DFT results

| Formula | System | Functional | Remark | Transition level above valence band of 4H-SiC (+1/0) [eV] |
|---|---|---|---|---|
| C dangling bond (backed by three Si, a C adatom over a second-layer C) with added Cl near the interface of SiO2 on the polar faces of 4H-SiC | 0.4 Å into the a-SiO2 from interface 1, (0001) Si face of 4H-SiC in contact with SiO2 | TASK | one site in one model; one charge is only metastable; a lower structure may be missing; a nearby site is lower; a lower state of another sort isn't counted; the same calculation in HSE06 missed its lab check | -0.15 |